Simulation summary

Within DFT (r2SCAN), monoclinic PdPtZn₄ (space group C2/m, #12) is found to have an average volume of palladium atoms by Bader partitioning of 17.0 Å^3, an average volume of platinum atoms by Bader partitioning of 19.7 Å^3 and an average volume of zinc atoms by Bader partitioning of 11.9 Å^3.
Within DFT (r2SCAN), orthorhombic La₃Zn₂Ge₂ (space group Immm, #71) is found to have an average volume of lanthanum atoms by Bader partitioning of 25.6 Å^3, an average volume of zinc atoms by Bader partitioning of 20.5 Å^3 and an average volume of germanium atoms by Bader partitioning of 30.4 Å^3.
monoclinic Ta₆TeSe₂ (space group C2/m, #12) was studied in r2SCAN+rVV10, where its average volume of tantalum atoms by Bader partitioning equals 16.7 Å^3, its average volume of tellurium atoms by Bader partitioning equals 30.5 Å^3 and its average volume of selenium atoms by Bader partitioning equals 24.9 Å^3.
rhombohedral Zr₃TaRu₄ (space group R3̄m, #166) was studied in DFT (r2SCAN), where its average volume of zirconium atoms by Bader partitioning equals 12.8 Å^3, its average volume of tantalum atoms by Bader partitioning equals 14.6 Å^3 and its average volume of ruthenium atoms by Bader partitioning equals 20.5 Å^3.
rhombohedral Fe₄NiGe₂ (space group R3̄m, #166) was studied in DFT (r2SCAN), where its average volume of iron atoms by Bader partitioning equals 11.1 Å^3, its average volume of nickel atoms by Bader partitioning equals 11.8 Å^3 and its average volume of germanium atoms by Bader partitioning equals 14.5 Å^3.
Within DFT (r2SCAN), hexagonal Sr₂Pd₃Cu (space group P6₃/mmc, #194) is found to have an average volume of strontium atoms by Bader partitioning of 17.9 Å^3, an average volume of palladium atoms by Bader partitioning of 22.4 Å^3 and an average volume of copper atoms by Bader partitioning of 16.8 Å^3.
Tl3InCl6 (space group P42/m) was studied in r2SCAN+rVV10, where its average volume of thallium atoms by Bader partitioning equals 29.4 Å^3, its average volume of indium atoms by Bader partitioning equals 13.4 Å^3 and its average volume of chlorine atoms by Bader partitioning equals 28.6 Å^3.
Within r2SCAN+rVV10, triclinic ZnIn₂Te₃S (space group P1, #1) is found to have an average volume of zinc atoms by Bader partitioning of 16.2 Å^3, an average volume of indium atoms by Bader partitioning of 22.9 Å^3, an average volume of tellurium atoms by Bader partitioning of 41.2 Å^3 and an average volume of sulfur atoms by Bader partitioning of 31.3 Å^3.
Within DFT (r2SCAN), orthorhombic MoCr₂C (space group Cmcm, #63) is found to have an average volume of molybdenum atoms by Bader partitioning of 13.7 Å^3, an average volume of chromium atoms by Bader partitioning of 9.5 Å^3 and an average volume of carbon atoms by Bader partitioning of 9.2 Å^3.
Within DFT (r2SCAN), orthorhombic Y₃Ag₂In₉ (space group Immm, #71) is found to have an average volume of yttrium atoms by Bader partitioning of 18.8 Å^3, an average volume of silver atoms by Bader partitioning of 22.2 Å^3 and an average volume of indium atoms by Bader partitioning of 26.3 Å^3.
TiV5Ir2 (space group P-4m2) was studied in DFT (r2SCAN), where its average volume of titanium atoms by Bader partitioning equals 9.5 Å^3, its average volume of vanadium atoms by Bader partitioning equals 10.8 Å^3 and its average volume of iridium atoms by Bader partitioning equals 23.3 Å^3.
tetragonal Ca₂VO₄ (space group I4̄2d, #122) was studied in r2SCAN+U, where its average volume of calcium atoms by Bader partitioning equals 12.6 Å^3, its average volume of vanadium atoms by Bader partitioning equals 8.8 Å^3 and its average volume of oxygen atoms by Bader partitioning equals 17.5 Å^3.
BaAu7Ge2 (space group Cmmm) was studied in DFT (r2SCAN), where its average volume of barium atoms by Bader partitioning equals 25.9 Å^3, its average volume of gold atoms by Bader partitioning equals 24.9 Å^3 and its average volume of germanium atoms by Bader partitioning equals 15.1 Å^3.
Within DFT (r2SCAN), tetragonal lanthanum oxyfluoride is found to have an average volume of lanthanum atoms by Bader partitioning of 18.6 Å^3, an average volume of oxygen atoms by Bader partitioning of 14.9 Å^3 and an average volume of fluorine atoms by Bader partitioning of 14.9 Å^3.
Sc2NiPtSb2 (space group Pm) was studied in DFT (r2SCAN), where its average volume of scandium atoms by Bader partitioning equals 11.3 Å^3, its average volume of nickel atoms by Bader partitioning equals 17.2 Å^3, its average volume of platinum atoms by Bader partitioning equals 25.8 Å^3 and its average volume of antimony atoms by Bader partitioning equals 27.5 Å^3.
Within r2SCAN+rVV10, tetragonal GdOBr (gadolinium oxybromide) (space group P4/nmm, #129) is found to have an average volume of gadolinium atoms by Bader partitioning of 15.6 Å^3, an average volume of oxygen atoms by Bader partitioning of 12.1 Å^3 and an average volume of bromine atoms by Bader partitioning of 33.4 Å^3.
Within r2SCAN+rVV10, BaBi3 (space group C2/m) is found to have an average volume of barium atoms by Bader partitioning of 29.7 Å^3 and an average volume of bismuth atoms by Bader partitioning of 39.7 Å^3.
Within DFT (r2SCAN), orthorhombic Zr₂Co₃Cu₄ (space group Fmmm, #69) is found to have an average volume of zirconium atoms by Bader partitioning of 13.4 Å^3, an average volume of cobalt atoms by Bader partitioning of 12.7 Å^3 and an average volume of copper atoms by Bader partitioning of 14.0 Å^3.
orthorhombic TaRuGe (space group Ima2, #46) was studied in DFT (r2SCAN), where its average volume of tantalum atoms by Bader partitioning equals 14.0 Å^3, its average volume of ruthenium atoms by Bader partitioning equals 16.5 Å^3 and its average volume of germanium atoms by Bader partitioning equals 15.2 Å^3.
Ca2LaPt (space group Pnma) was studied in DFT (r2SCAN), where its average volume of calcium atoms by Bader partitioning equals 18.1 Å^3, its average volume of lanthanum atoms by Bader partitioning equals 43.1 Å^3 and its average volume of platinum atoms by Bader partitioning equals 46.8 Å^3.
hexagonal La₃MnGaSe₇ (space group P6₃, #173) was studied in r2SCAN+rVV10, where its average volume of lanthanum atoms by Bader partitioning equals 21.6 Å^3, its average volume of manganese atoms by Bader partitioning equals 12.0 Å^3, its average volume of gallium atoms by Bader partitioning equals 13.4 Å^3 and its average volume of selenium atoms by Bader partitioning equals 31.0 Å^3.
rhombohedral Ti₅Si (space group R32, #155) was studied in DFT (r2SCAN), where its average volume of titanium atoms by Bader partitioning equals 14.7 Å^3 and its average volume of silicon atoms by Bader partitioning equals 23.3 Å^3.
Within r2SCAN+rVV10, orthorhombic BaPdSe₂ (space group Cmcm, #63) is found to have an average volume of barium atoms by Bader partitioning of 27.5 Å^3, an average volume of palladium atoms by Bader partitioning of 22.1 Å^3 and an average volume of selenium atoms by Bader partitioning of 31.4 Å^3.
Within DFT (r2SCAN), Y2Mn3Ge4 (space group Cmce) is found to have an average volume of yttrium atoms by Bader partitioning of 15.7 Å^3, an average volume of manganese atoms by Bader partitioning of 13.8 Å^3 and an average volume of germanium atoms by Bader partitioning of 23.1 Å^3.
Within DFT (r2SCAN), orthorhombic Ti₁₂Al₃Ge (space group Pmmm, #47) is found to have an average volume of titanium atoms by Bader partitioning of 14.3 Å^3, an average volume of aluminum atoms by Bader partitioning of 23.1 Å^3 and an average volume of germanium atoms by Bader partitioning of 24.5 Å^3.
Within r2SCAN+U, TlLa2FeO6 (space group P21/c) is found to have an average volume of lanthanum atoms by Bader partitioning of 18.1 Å^3, an average volume of iron atoms by Bader partitioning of 7.6 Å^3, an average volume of thallium atoms by Bader partitioning of 14.9 Å^3 and an average volume of oxygen atoms by Bader partitioning of 13.1 Å^3.
Within DFT (r2SCAN), thiospinel Ni₂CoS₄ is found to have an average volume of nickel atoms by Bader partitioning of 9.4 Å^3, an average volume of cobalt atoms by Bader partitioning of 12.2 Å^3 and an average volume of sulfur atoms by Bader partitioning of 19.1 Å^3.
Within r2SCAN+U, TlPuSn2Cl8 (space group P-1) is found to have an average volume of thallium atoms by Bader partitioning of 33.5 Å^3, an average volume of plutonium atoms by Bader partitioning of 20.9 Å^3, an average volume of tin atoms by Bader partitioning of 26.1 Å^3 and an average volume of chlorine atoms by Bader partitioning of 33.9 Å^3.
Within DFT (r2SCAN), CaPtSn3 (space group I4mm) is found to have an average volume of calcium atoms by Bader partitioning of 16.4 Å^3, an average volume of platinum atoms by Bader partitioning of 29.4 Å^3 and an average volume of tin atoms by Bader partitioning of 27.3 Å^3.
KTl2OsBr8 (space group P2/m) was studied in r2SCAN+rVV10, where its average volume of potassium atoms by Bader partitioning equals 22.8 Å^3, its average volume of thallium atoms by Bader partitioning equals 30.0 Å^3, its average volume of osmium atoms by Bader partitioning equals 15.2 Å^3 and its average volume of bromine atoms by Bader partitioning equals 36.4 Å^3.
triclinic AgPdTe₃ (space group P1̄, #2) was studied in r2SCAN+rVV10, where its average volume of silver atoms by Bader partitioning equals 21.4 Å^3, its average volume of palladium atoms by Bader partitioning equals 18.4 Å^3 and its average volume of tellurium atoms by Bader partitioning equals 29.9 Å^3.
Within DFT (r2SCAN), tetragonal TiPd₄Zn₂Ga (space group P4/mmm, #123) is found to have an average volume of titanium atoms by Bader partitioning of 9.7 Å^3, an average volume of palladium atoms by Bader partitioning of 17.6 Å^3, an average volume of zinc atoms by Bader partitioning of 11.7 Å^3 and an average volume of gallium atoms by Bader partitioning of 12.1 Å^3.